DFT results

formula & symmetry & case & functional & remark & surface energy per unit area [J/m2] & measured \\
\hline
sodium hexafluorophosphate (NaPF$_6$) & Fm$\bar{3}$m & (0 0 1) facet, 11.7 Å thin film & GGA-PBEsol & - & 0.10 & - \\
ScInO$_3$ & C2/m & (1 0 0) facet, 23.0 Å thin film & DFT-LDA & doubtful: it includes the strain energy of another functional's geometry & 1.33 & - \\
MoW$_2$Si$_6$ & C2/m & (1 0 0) facet, 17.6 Å thin film & SevenNet-l3i5 (machine-learned potential) & - & 2.39 & - \\
Zr3Ta2C5 & R-3m & (100) surface, 8.4 Å film & r²SCAN & doubtful: it includes the strain energy of another functional's geometry & 4.26 & - \\
vanadium monoboride (VB) & Fm$\bar{3}$m & (1 1 0) facet, 10.6 Å thin film & GGA-PBE & - & 3.95 & - \\
wurtzite indium arsenide & - & (11$\bar{2}$0) facet, 6.5 Å thin film & PBE+D3(BJ) & doubtful: it includes the strain energy of another functional's geometry & 0.61 & InAs (F-43m): surface energy 0.43 J/m² (single crystal, (110) face, indentation) \\
β-germanium nitride & P6$_3$/m & (0001) facet, 6.2 Å thin film & PET-OMat-S+D3(BJ) (machine-learned potential) & - & 2.18 & - \\
B19 MoIr & Pmma & (001) surface, 14.4 Å film & GGA-PBEsol & - & 2.79 & - \\
Li$_4$GeSiS$_6$ & Cm & (0 1 0) facet, 11.8 Å thin film & MACE-MPA-0 (machine-learned potential) & - & 0.26 & - \\
GeBi2Se2Te2 & R-3m & (10-11) surface, 3.6 Å film & optB88-vdW & - & 0.44 & - \\
LiInAsCl & R3m & (11-20) surface, 8.4 Å film & MACE-MPA-0 (machine-learned potential) & - & 0.39 & - \\
CrMnGe$_2$ & Fm$\bar{3}$m & (1 1 0) facet, 8.2 Å thin film & DFT-LDA & - & 1.23 & - \\
ZnHgSeTe & R3m & (11-20) surface, 8.6 Å film & GGA-PBEsol & - & 0.13 & - \\
Pd2Au & Cmcm & (001) surface, 5.9 Å film & GGA-PBEsol & - & 1.72 & - \\
In2AlAs2Sb & Imm2 & (100) surface, 4.3 Å film & WC & doubtful: it includes the strain energy of another functional's geometry & 0.49 & - \\
Ta$_3$CN$_2$ & Amm2 & (0 1 0) facet, 18.5 Å thin film & PET-MAD-S 1.6 (machine-learned potential) & - & 3.06 & - \\
AlScAs$_2$ & R$\bar{3}$m & (11$\bar{2}$0) facet, 3.8 Å thin film & PET-OMAD-S (machine-learned potential) & - & 0.77 & - \\
magnesium (Mg) & Fm$\bar{3}$m & (3 1 1) facet, 5.4 Å thin film & r²SCAN & - & 0.81 & Mg (P63/mmc): mean surface energy 0.79 J/m² \\
lithium fluoride (LiF) & - & (1 1 0) facet, 12.9 Å thin film & LDA (VWN) & doubtful: it includes the strain energy of another functional's geometry & 0.99 & LiF (Fm-3m): surface energy 0.34 J/m² (single crystal) \\
NiFe$_2$ & C2/m & (1 0 0) facet, 12.3 Å thin film & GGA-PBEsol & - & 2.46 & - \\
AgNaCl$_2$ & P4/mmm & (1 1 0) facet, 11.0 Å thin film & r²SCAN & doubtful: it includes the strain energy of another functional's geometry & 0.20 & - \\
CuAgCo$_2$ & Cm & (0 1 0) facet, 3.9 Å thin film & EAM (force field) & - & 1.68 & - \\
half-Heusler MnNiSb & F$\bar{4}$3m & (1 1 0) facet, 8.4 Å thin film & SevenNet-l3i5 (machine-learned potential) & - & 1.21 & - \\
Y$_2$Ca$_2$CAs$_2$ & P$\bar{6}$m2 & (11$\bar{2}$0) facet, 8.3 Å thin film & GGA-PBEsol & - & 0.85 & - \\
Ga$_5$As$_4$Sb & R3m & (11$\bar{2}$0) facet, 6.1 Å thin film & r²SCAN & doubtful: it includes the strain energy of another functional's geometry & 0.68 & - \\
CoNiSi4 & R-3m & (10-10) surface, 6.5 Å film & GGA-PBEsol & - & 2.04 & - \\
perovskite NaSbO3 & Pnma & (100) surface, 11.0 Å film & r²SCAN & - & 1.47 & - \\
CdHgZn3S5 & R3m & (11-20) surface, 3.9 Å film & GGA-PBEsol & - & 0.31 & - \\
ZnSiSb$_2$ & R3m & (11$\bar{2}$0) facet, 8.5 Å thin film & PET-OMAD-S (machine-learned potential) & - & 0.50 & - \\
low quartz (silica) & - & (0001) facet, 9.2 Å thin film & PBEsol+D3(BJ) & doubtful: it includes the strain energy of another functional's geometry & 2.41 & SiO2 (quartz, P3121): mean surface energy 0.78 J/m² (powder) \\
TiTaC & P3m1 & (11-20) surface, 7.6 Å film & optB88-vdW & doubtful: it includes the strain energy of another functional's geometry & 3.16 & - \\
hcp titanium & - & (0001) facet, 9.2 Å thin film & EAM (force field) & - & 1.28 & Ti (P63/mmc): mean surface energy 1.7 J/m² \\